Simulation summary

formula; system; theory; remark; infrared intensity I⊥ (per cell, field perpendicular to the surface plane) [km/mol]
bare Si(001) slab with the (2×1) reconstruction; band of the symmetric Si-H stretch of SiH3 bonded to Ge (one mode per cell) at the reacting site after the step SiH4(g) → SiH3* + H* (at neighbouring atoms of two dimers in one row (bare Ge and bare Ge)), 2.4 nm² cell; DFT (PBEsol); "not checked against measurements; the product may have lower forms"; 18